1. hydroxylated (1̄11) surface of monoclinic ZrO₂, with 4.5 bridging OH groups per nm², reaction Ru(tmm)(CO)3 → Ru(tmm)(CO)2* + CO (Ru(tmm)(CO)3 = tricarbonyl(trimethylenemethane)ruthenium) at a full inhibitor layer of trimethoxy(propyl)silane (bound by Si(nPr)(OMe)3 + H* → SiC5H13O2* + CH4O; 2.3 per nm²), less one molecule per cell,, 1.33 nm² supercell, gas pressure 10 Pa: transition-state theory on optB88-vdW//r2SCAN+rVV10 (remark: not checked against measurements; with estimated vibrations) log10 of the site-normalized net reaction rate in s⁻¹ at 150 °C, with competing channels neglected -10.4, log10 of the site-normalized net reaction rate in s⁻¹ at 250 °C, with competing channels neglected -7.2, log10 of the site-normalized net reaction rate in s⁻¹ at 350 °C, with competing channels neglected -6.1
2. initially clean Mo(100) after adsorption of 7.6 S atoms per nm², cell area 0.79 nm²: r2SCAN+rVV10 (remark: r2SCAN+rVV10's magnetism here may be an artefact) total number of ruptured back bonds in the cell 0.0
3. zincite (ZnO), Be substitutional on Zn (Be_Zn), uncharged defects at 1E20/cm3, 300 K, relaxation-time approx.: r2SCAN + T-matrix and Boltzmann transport (remark: this method missed its lab check) frequency at which the cumulative κL reaches 50% of its total 2.0 THz, phonon mean free path ℓ at which the normalised accumulated κ is 50% 120 nm
4. melt-quenched amorphous InGaZnO₄ (quench rate 270 K/ps), O atom (bonded to 1 In and 3 Zn at 1.97 to 2.15 Å) (the higher in coupling of 2 such), sample 1, generated by quenching, no defect introduced: r2SCAN meta-GGA (remark: such values missed their lab check; a learned potential made the glass; the sign means little, as η is near 1) C_Q (e²qQ/h) of ¹⁷O 1.87 MHz, EFG asymmetry parameter η 1
5. alpha-Co, diffusion of interstitial B, path: the lowest for long-range travel within one plane: RPBE migration barrier 0.92 eV
6. gaseous CI3, name: triiodomethyl radical: ωB97X-D3(BJ) zero-point energy correction 0.129 eV
7. bare CoSi2(111), ending in a Si-Co-Si trilayer, etch step ClF3(g) → Cl (on 1 Co and 1 Si) + 3 F (each on 1 Si) (ClF3 breaking its Cl-F bond), 1.10 nm² cell: RPBE//r2SCAN+rVV10 (remark: not checked against measurements; other bonds change too) ΔE_rxn (separated reactants → product) -9.97 eV
8. amorphous InZnO_x (In/Zn = 1/2), O atom (bonded to 3 In and 1 Zn; 2.93 Å from the defect) at an O vacancy (charge 0; the missing O was bonded to 2 In and 3 Zn; nearest metals Zn at 2.0 Å, In at 2.0 Å, Zn at 2.1 Å, In at 2.2 Å and Zn at 2.5 Å): r2SCAN meta-GGA (remark: such values missed their lab check; a learned potential made the glass; it may ionize in a larger cell) C_Q (e²qQ/h) of ¹⁷O -2.23 MHz, EFG asymmetry parameter η 0.80